Calculated properties

FeAl6 (Cmcm), As substituting for Fe, 1 in 4 / r2SCAN-L (remark: doubtful: it includes the strain energy of another functional's geometry) / substitution energy 3.1 eV
L12-ordered CrPt$_{3}$, Ag$_{Cr}$, 1 in 8 / r2SCAN+rVV10 (remark: doubtful) / substitution energy 1.3 eV
Ge$_{5}$SSe$_{3}$Te (R3m), Ga$_{Ge}$ (next to 3 S), 1 in 20 / DFT-r2SCAN / substitution energy -0.3 eV
2H beta-GaSe, Ir$_{Ga}$, 1 in 16 / BEEF-vdW (remark: doubtful: it includes the strain energy of another functional's geometry) / substitution energy 2.5 eV
MgCr2Te4 (I41/amd), Co substituting for Cr, 1 in 8 / vdW-DF2 (remark: doubtful: it includes the strain energy of another functional's geometry) / substitution energy 0.9 eV
ScZr$_{2}$P (Cmcm), Se$_{P}$, 1 in 6 / r2SCAN+SOC (remark: doubtful: it includes the strain energy of another functional's geometry) / substitution energy 0.3 eV
paraelectric SbSI (Pnma), Hg substituting for Sb, 1 in 8 / DFT (LDA) (remark: doubtful: it includes the strain energy of another functional's geometry) / substitution energy 1.5 eV
GaAl$_{7}$As$_{8}$ (Amm2), Cd$_{Al}$ (site 4 of 4), 1 in 21 / r2SCAN+D3(BJ)+SOC (remark: doubtful: it includes the strain energy of another functional's geometry) / substitution energy 1.7 eV
Ti2AlN (P63/mmc), As substituting for Al, 1 in 8 / mBEEF (remark: doubtful: it includes the strain energy of another functional's geometry) / substitution energy -0.1 eV
AlB$_{2}$ (P6/mmm), F$_{B}$, 1 in 36 / DFT (LDA) (remark: doubtful: it includes the strain energy of another functional's geometry) / substitution energy 1.0 eV
CdZnO$_{2}$ (I-42d), Cu$_{Zn}$, 1 in 8 / r2SCAN+D4 (remark: doubtful: the run may have ended in a false, metastable or unconverged electronic or spin state) / substitution energy 2.7 eV
MoVS$_{3}$Se (Pmm2), P$_{S}$ (site 2 of 3), 1 in 12 / SevenNet-l3i5 (machine-learned potential) (remark: doubtful: it includes the strain energy of another functional's geometry) / substitution energy 1.5 eV
RbYIn$_{2}$Cl$_{6}$ (R3), S$_{Cl}$ (site 2 of 2), 1 in 24 / DFT (LDA) (remark: doubtful: it includes the strain energy of another functional's geometry) / substitution energy 2.1 eV
MgYAu$_{4}$Zn$_{2}$ (R-3m), Sc$_{Y}$, 1 in 4 / DFT-PBEsol / substitution energy 0.3 eV
Al2B4N5As (R3), Ge substituting for Al (site 2 of 2), 1 in 8 / DFT-r2SCAN / substitution energy 5.3 eV
A-type Y$_{2}$O$_{3}$ (P-3m1), Nb$_{Y}$, 1 in 18 / DFT-HSE06 (remark: doubtful: it includes the strain energy of another functional's geometry) / substitution energy 4.5 eV
TiS (P63/mmc), Zr substituting for Ti, 1 in 18 / DFT-HSE06 / substitution energy -0.1 eV
2H-WTe$_{2}$ (P6$_{3}$/mmc), As$_{Te}$, 1 in 16 / r2SCAN+rVV10 / substitution energy 0.6 eV
La$_{2}$Ru$_{2}$CGe$_{2}$ (C2/m), B$_{C}$, 1 in 4 / DFT-HSE06 / substitution energy -0.3 eV
HfZrTiPd4As4 (Pm), Y substituting for Zr, 1 in 4 / DFT-r2SCAN / substitution energy -0.3 eV
Mn$_{2}$B (I4/mcm), Ag$_{Mn}$, 1 in 16 / DFT-r2SCAN (remark: doubtful: the cells may be in different spin or electronic states, so their differences needn't come from the stated change) / substitution energy 0.3 eV
InAl$_{5}$P$_{4}$Sb$_{2}$ (P3m1), Sn$_{Al}$ (site 1 of 5), 1 in 15 / DFT-HSE06 / substitution energy 1.9 eV
Ti2Ir6B (Fm-3m), Sc substituting for Ti, 1 in 8 / DFT-PBEsol / substitution energy -0.5 eV
Mg$_{2}$ScPd (Cmcm), Ti$_{Sc}$, 1 in 6 / DFT-r2SCAN / substitution energy 1.2 eV